First-principles data

When La1 Ni1 Zn1 (Pnma, No. 62) is calculated with r2SCAN meta-GGA, the shear modulus μ is 17 GPa and the elastic modulus (E) is 46 GPa.